Calculated properties

LaRu₂SnP [No. 129] by r2SCAN → ρλ figure of merit along the worst transport axis 24.6 ×10⁻¹⁶ Ω m²
Ba3SiS5 [Pnma] by r²SCAN+rVV10 → average Bader volume of Ba 26.3 Å³, average Bader volume of Si 5.2 Å³, average Bader volume of S 31.5 Å³
FrSb2Se4 [P-1] by r²SCAN+rVV10 → hull distance 0.0 meV/atom, mass per unit volume 5.85 g cm⁻³, formation energy per atom including spin-orbit coupling -0.590 eV/atom
Ti2NbP [Pnma] by r2SCAN → interband contribution to ε2 at 0.5 eV 74, interband contribution to ε2 at 0.75 eV 58, interband contribution to ε2 at 1 eV 40, interband contribution to ε2 at 1.25 eV 32, interband contribution to ε2 at 1.5 eV 30, interband contribution to ε2 at 2 eV 25